{"formula": "SbGaSe2Te", "sg": "R3m", "case": "freestanding sheet, 2 layers thick", "xc": "revPBE+D3(BJ)", "remark": "doubtful", "DOS near EF (about ±0.2 eV) [states/eV per atom]": 0.151}
{"formula": "InTe", "sg": "R3m", "case": "freestanding sheet, 2 layers thick", "xc": "PBE+D3(BJ)", "average nearest-neighbor distance ⟨dNN⟩ [Å]": 2.815, "vertical distance between the top and bottom atoms [Å]": 14.29, "average spacing between neighboring layers [Å]": 8.704}
{"formula": "4H-Ge", "sg": "P6_3/mmc", "case": "neutral lattice vacancy (V(Ge)) (site 1 of 2), cell size N_atoms = 32", "xc": "PBE", "mean radial displacement of the defect's first coordination shell (positive outward) [Å]": -0.237, "max. displacement of host atoms [Å]": 0.392}
{"formula": "Bi2AgLiO6", "sg": "R3", "xc": "PBEsol", "heat of formation [eV atom⁻¹]": -0.91}